| formula | system | theory | remark | harmonic wavenumber ν̃ [cm^-1] |
|---|---|---|---|---|
| low quartz (SiO2) | complex formed by a substitutional C impurity at the O site and a substitutional N impurity at the O site (C_O–N_O), charge +1, C1 symmetry, local vibrational mode: the 2nd highest of 2, in a phonon gap | PBEsol at r²SCAN's lattice | its lab check passed, but had no case like this; may lie within the host's longitudinal optical band | 880 |